DFT results

crystal  space group  system  functional  result
SnGeTe2  No. 8  +2.25% equibiaxial strain in (001)  GGA-PBEsol  longest distance from Te to its first shell of neighbours 3.294 Å
WMo3S6Te2  No. 44  -1.5% equibiaxial strain in (010)  r2SCAN+D3(BJ)  longest distance from Te to its first shell of neighbours 2.704 Å; strain normal to the (010) plane 0.636 %